crystal, symmetry, functional, result
monoclinic ordered GeI₀.₅Cl₁.₅, "Cm, monoclinic", r2SCAN+rVV10, calculated Kane energy parameter of the lowest vertical band-to-band transition 2.48 eV
tetragonal CdInAlTe₄, "I4̄, tetragonal", r2SCAN+rVV10, calculated Kane energy parameter of the lowest vertical band-to-band transition 9.30 eV; calculated optical absorption edge minus bandgap 0.13 eV